Ge₂OSc₂Sr₂ [I4/mmm, #139]
functional: HSE06
remark: without scattering by electrons; metallic, and in good metals electrons carry most of the heat; the lattice part leaves out scattering by electrons, so may be too high
a-axis lattice thermal conductivity at 300 K (BTE, HSE06): 8.62 W/(m K)
phononic thermal conductivity κph parallel to the crystallographic b axis at 300 K from the BTE at the HSE06 level: 8.62 W/(m K)
c-axis lattice thermal conductivity at 300 K from the Boltzmann transport equation with HSE06: 2.58 W/(m K)
mean lattice contribution to the thermal conductivity at 300 K with all elements monoisotopic (Boltzmann equation, HSE06): 6.74 W/(m K)
HSE06 BTE lattice thermal conductivity κL in the best-conducting direction at 300 K: 8.62 W/(m K)

MoTaTi [C2/m, #12]
functional: r²SCAN+rVV10, from the optical spectrum
Drude plasma energy ħω_p: 4.17 eV